compound & symmetry & functional & elastic stiffness coefficient c$_{44}$ [GPa] & polycrystalline Poisson's ratio ν (Hill average) & v$_L$ (polycrystal) [km/s] & speed of sound (shear waves, polycrystal) [km/s] & elastic Debye temperature θ$_D$ [K] \\
\hline
Ni$_3$Ge$_2$ & No. 187 & PET-OMat-S (machine-learned potential) & 40.93 & 0.358 & 5.265 & 2.478 & 351.7 \\
Cd$_5$S$_2$SeTe$_2$ & No. 160 & PET-MAD-S 1.6 (machine-learned potential) & 13.70 & 0.347 & 3.536 & 1.710 & 184.6 \\